Calculated properties

We ran PBEsol on the band of the bend of OH bonded to Al (4 modes per cell) at the reacting site before the step O-H* + HfCl4 → O-HfCl3* + HCl on OH-terminated α-Al2O3(1-102) with 4.1 terminal OH nm⁻² and 4.1 bridging OH nm⁻² (slab model with a cell area of 1.2 nm²) (remark: not checked against measurements; rough, from few k-points) and found that its IR intensity per cell summed over both in-plane directions is 670 km/mol.
When the band of the symmetric N-H stretch of NH2 bonded to Si (one mode per cell) at the reacting site before the step N-H* + N-HfCl3* → (N)2HfCl2* + HCl (earlier: HfCl4 binds at N-H and loses Cl as HCl) on β-Si3N4(0001) covered with NH2 (6.0 nm⁻²) and NH (6.0 nm⁻²) (slab model with a cell area of 1.5 nm²) is calculated with rev-vdW-DF2 (remark: not checked against measurements), the surface-normal component of the infrared intensity per cell is 2.6 km/mol.
When the band of the bend of OH bonded to Si (mixed with the bend of CH bonded to two C and Hf; one mode per cell) at the reacting site after the step O-Hf(C5H5)2Cl* + H2O → O-Hf(C5H5)2(OH)* + HCl (earlier: HfCp2Cl2 binds at O-H and loses Cl as HCl) on (101) surface of α-cristobalite SiO2 with 4.9 Q³ silanols/nm² (slab model with a cell area of 1.6 nm²) is calculated with PBEsol (remark: not checked against measurements; another conformer than in r2SCAN+rVV10; the product may have lower forms; rough, from few k-points), the IR intensity per cell summed over both in-plane directions is 62 km/mol.
We ran PBEsol on the band of the symmetric Si-Cl stretch of Cl bonded to Si (mixed with the motion of the slab's own bonds; Ge-Si stretch of Si bonded to three Cl and Ge; the lower in wavenumber of 2 such; one mode per cell) at the reacting site after the step SiHCl3(g) → SiCl3* + H* (at the two atoms of one dimer (bare Si and bare Ge)) on clean Si(001)-2×1 (2.4 nm² cell) (remark: not checked against measurements; the product may have lower forms; less sure, as it couples to atoms that were held) and found that its surface-normal component of the infrared intensity per cell is 0.1 km/mol.
We ran r2SCAN+rVV10 on the band of the Si-Ge stretch of GeH3 bonded to Si (mixed with the motion of the slab's own bonds; one mode per cell) at the reacting site after the step GeH4(g) → GeH3* + H* (at the two atoms of one dimer (bare Si and bare Si)) on clean Si0.25Ge0.75(001)-2×1 slab (slab model with a cell area of 2.5 nm²) (remark: not checked against measurements; the product may have lower forms) and found that its surface-normal component of the infrared intensity per cell is 0.1 km/mol.
When the band of the antisymmetric deformation of CH3 bonded to N (3 modes per cell) at the reacting site after the step SiMe3(NMe2) → SiMe3* + NMe2* on Mo(110)-(2×1)-O surface, 0.5 ML O in threefold hollows (slab model with a cell area of 1.1 nm²) is calculated with r2SCAN+rVV10 (remark: not checked against measurements; the product may have lower forms), the surface-normal component of the infrared intensity per cell is 0.7 km/mol.
We ran r2SCAN+rVV10 on the band of the bend of CH bonded to two C and Hf (mixed with the C-C stretch of CH bonded to two C and Hf; the highest in wavenumber of 6 such; 4 modes per cell) at the reacting site after the step O-H* + HfCp2Cl2 → O-Hf(C5H5)2Cl* + HCl on OH-covered monoclinic HfO2(-111) (2.3 terminal OH nm⁻², 2.3 bridging OH nm⁻²) (slab model with a cell area of 1.3 nm²) (remark: not checked against measurements; the product may have lower forms) and found that its surface-normal component of the infrared intensity per cell is 2.4 km/mol.
When the band of the C-O stretch of O bonded to C and W (one mode per cell) at the reacting site after the step Mo(CO)6 → Mo(CO)5* + CO* on clean W(110) (slab model with a cell area of 1.1 nm²) is calculated with r2SCAN+rVV10 (remark: not checked against measurements; the product may have lower forms), the surface-normal component of the infrared intensity per cell is 5.0 km/mol.
When the band of the C-H stretch of CH3 bonded to N (the 3rd highest in wavenumber of 3 such; one mode per cell) at the reacting site after the step SiMe3* → SiMe2* + Me* (earlier: SiMe3(NMe2) dissociates at its bond to NMe2) on clean Ru(0001) (slab model with a cell area of 1.0 nm²) is calculated with PBEsol (remark: not checked against measurements; the product may have lower forms), the surface-normal component of the infrared intensity per cell is 3.6 km/mol.
We ran PBEsol on the band of the O-H stretch of OH bonded to Ga and In (one mode per cell) at the reacting site before the step O-H* + O-HfCl3* → (O)2HfCl2* + HCl (earlier: HfCl4 binds at O-H and loses Cl as HCl) on a-InGaZnO4 with 6.9 surface OH sites per nm² (slab model with a cell area of 1.2 nm²) (remark: not checked against measurements; one small patch, and a learned potential made the glass) and found that its surface-normal component of the infrared intensity per cell is 23 km/mol.
We ran r2SCAN+rVV10 on the band of the antisymmetric deformation of CH3 bonded to C (5 modes per cell) at the reacting site after the step Ru(dmbd)(CO)3 → Ru(dmbd)(CO)2* + CO* (dmbd = 2,3-dimethylbutadiene) on bare Al(111) (1.1 nm² cell) (remark: not checked against measurements; the product may have lower forms) and found that its surface-normal component of the infrared intensity per cell is 12 km/mol.
We ran PBEsol on the band of the twist of NH2 bonded to two Rh (2 modes per cell) at the reacting site after the step N2H4 → NH2* + NH2* (N2H4 dissociates at its N-N bond) on bare Rh(111) (1.0 nm² cell) (remark: not checked against measurements; the product may have lower forms) and found that its surface-normal component of the infrared intensity per cell is 0.0 km/mol.
We ran PBEsol on the band of the rock of CH3 bonded to N (mixed with the N-C stretch of CH2 bonded to C and N; rock of CH3 bonded to C; the higher in wavenumber of 2 such; 3 modes per cell) at the reacting site after the step O-H* + Hf(NEtMe)4 → O-Hf(NEtMe)3* + HNEtMe on Ge(100)-(2×1):H,OH (one of each per dimer, OH at the same end of every dimer in a row) (slab model with a cell area of 1.3 nm²) (remark: not checked against measurements; the product may have lower forms) and found that its surface-normal component of the infrared intensity per cell is 8.6 km/mol.